{"compound": "In2NP", "space_group": "P3m1", "system": "(11-20) surface, 7.8 Å film", "method": "r2SCAN+D3(BJ)", "calculated lowest direct bandgap [eV]": 0.847}
{"compound": "HfZrO4", "space_group": "P2_1, #4", "system": "copper incorporated on the zirconium sublattice, on 1 of 4 sublattice sites", "method": "PET-OMat-S (machine-learned potential)", "energy of substitution [eV]": 11.3}
{"compound": "SrCu2S2", "space_group": "I4/mmm", "system": "N substituting for S, 1 in 10", "method": "DFT (PBEsol)", "energy of substitution [eV]": 3.3}
{"compound": "polar orthorhombic ZrO2 (100)", "system": "film thickness 7.9 Å", "measured": "ZrO2 (phase not stated): electron affinity = 2.07 eV", "method": "DFT (PBEsol)", "electron affinity [eV]": 3.8}
{"compound": "CeHfN2", "system": "(110) slab, slab thickness ca. 7 Å, Miller indices {100} referred to the underlying cubic lattice", "method": "DFT-LDA", "vacuum work function [eV]": 2.2}
{"compound": "HfCd (110)", "space_group": "P4/nmm, #129", "system": "film thickness 6.4 Å", "method": "DFT (PBEsol)", "vacuum work function [eV]": 3.9}
{"compound": "GeNi2O4", "space_group": "Fd-3m", "method": "PET-OMat-S (machine-learned potential)", "average volume per atom [Å³/atom]": 10}
{"compound": "tetragonal double perovskite Sr2GaSbO6 (100)", "system": "film thickness 8.3 Å", "method": "r2SCAN meta-GGA", "surface energy σ [J/m^2]": 1.4}
{"compound": "MnFe2", "space_group": "Fmmm", "system": "(001) surface, 11.9 Å film", "method": "DFT (PBEsol)", "density of states within about 0.2 eV of the Fermi energy [states/eV per atom]": 1.259, "spin polarisation of the electronic states near the Fermi level [%]": 32.92, "maximum atom-resolved spin moment [Bohr magnetons]": 2.221}
{"compound": "Ga4Sc3AlO12", "space_group": "P1, #1", "method": "HSE06 hybrid DFT", "calculated E_g [eV]": 4.9}
{"compound": "low quartz (SiO2)", "measured": "formation enthalpy = -217 kcal/mol (α-quartz)", "method": "SevenNet-l3i5+D3(BJ) (machine-learned potential)", "ΔH_f [eV atom⁻¹]": -2.8}
{"compound": "TaMo2S5Se", "space_group": "Cm", "system": "sheet, 1 layer", "method": "optB88-vdW", "remark": "doubtful: it includes the strain energy of another functional's geometry", "ΔH_f [eV atom⁻¹]": -1.0}
{"compound": "Rh2O3(II)-type Al2O3", "system": "neutral aluminum vacancy, 40-atom supercell, O-rich conditions", "method": "PBE+D3", "remark": "doubtful: it includes the strain energy of another functional's geometry", "formation energy [eV]": 3.8}
{"compound": "Co", "system": "(001) slab, ~9 Å thick, outermost Co replaced by Cu", "method": "DFT (PBEsol)", "density of states within about 0.2 eV of the Fermi energy [states/eV per atom]": 1.037, "spin polarisation of the electronic states near the Fermi level [%]": -68.77, "maximum atom-resolved spin moment [Bohr magnetons]": 1.582}
{"compound": "dhcp Al", "space_group": "P63/mmc", "system": "(0001) surface, 11.8 Å film", "measured": "Al (Fm-3m): mean surface energy = 1.1 J/m² (300 K, approximate)", "method": "SCAN", "surface energy σ [J/m^2]": 0.9}
{"compound": "Cd8Se5Te3", "space_group": "Cm, #8", "method": "DFT (PBEsol)", "cell length a [Å]": 29.80, "unit cell dimension b [Å]": 4.411, "cell parameter along the c axis [Å]": 7.635}